Crystal	Symmetry	Theory	Average QTAIM charge of Tl [e]	Average QTAIM charge of P [e]	Average QTAIM charge of S [e]	Average QTAIM charge of Br [e]
Tl5PS4Br2	No. 38	r2SCAN+rVV10	0.62	1.53	-0.84	-0.65